1. cubic boron arsenide (F4̄3m), nickel substituting for boron (Ni_B), q = +1: r2SCAN (remark: rough, as its electronic state depends on the k-points) smallest eigenvalue of the on-site force-constant matrix of Ni 13.1 eV/Å², middle eigenvalue of the on-site force-constant matrix of Ni 13.2 eV/Å², on-site force constant of Ni along the stiffest direction 22.1 eV/Å²
2. monoclinic ZrO2 (P21/c), interstitial Ni, charge +2: HSE06 smallest eigenvalue of the on-site force-constant matrix of Ni 10.8 eV/Å², middle eigenvalue of the on-site force-constant matrix of Ni 34.2 eV/Å², on-site force constant of Ni along the stiffest direction 37.2 eV/Å²
3. α-alumina (R3̄c), nickel in an interstitial position (Niᵢ), charge state q = 0: r2SCAN smallest eigenvalue of the on-site force-constant matrix of Ni 7.1 eV/Å², middle eigenvalue of the on-site force-constant matrix of Ni 15.5 eV/Å², on-site force constant of Ni along the stiffest direction 30.7 eV/Å²